First-principles data

PET-OMat-S (machine-learned potential) gives TaV5Nb (P-1) a Hill-averaged shear modulus GH of 25.45 GPa, a Young's modulus (Voigt–Reuss–Hill average) of 72.61 GPa, a maximum zone-centre phonon frequency ω_max of the modelled cell of 259.5 cm⁻¹, a mixing energy relative to Ta6Nb and V6Nb in the R-3 structure of 22.50 meV per atom, a VRH Poisson's ratio of 0.426 and a speed of sound (longitudinal, polycrystalline) of 4.862 km s⁻¹.